With DFT (r2SCAN), we obtain for PdSrTl₂ [Cmcm, No. 63] a ratio of absorption cross-section to particle volume for a small sphere suspended in water at wavelengths of 400 to 700 nm of 20 μm²/μm³ and a ratio of absorption cross-section to particle volume for a small sphere suspended in water at wavelengths of 700 to 1350 nm of 5.8 μm²/μm³.